hafnium iridium silicide Hf₂IrSi₂ (space group #12), aluminum substitutional on silicon, site fraction 1/12 | HSE06 | density of states within about 0.4 eV of the Fermi level: 0.254 states/eV per atom
Co₂LaSiP (space group #107), neutral phosphorus-site vacancy, periodic cell with 25 atoms | HSE06 | density of states within about 0.4 eV of the Fermi level: 0.350 states/eV per atom | spin polarisation near the Fermi level: 5.11 % | net spin moment of the cell: 13.22 μB | largest spin moment on one atom: 1.599 μB
intermetallic TiTaRuCo (space group #47) | PBEsol | density of states within about 0.4 eV of the Fermi level: 0.850 states/eV per atom | spin polarisation near the Fermi level: 10.99 % | largest spin moment on one atom: 1.239 μB
intermetallic Ca₂PtAl₃ (space group #194), neutral platinum-site vacancy, periodic cell with 36 atoms | SOGGA | density of states within about 0.4 eV of the Fermi level: 0.417 states/eV per atom